Calculated properties

alpha-Si3N4 (P31c), +2.4% biaxial strain in the (10-10) plane, other dimensions held by RPBE (remark: doubtful) => mh* (harmonic average over directions) 1.458 mₑ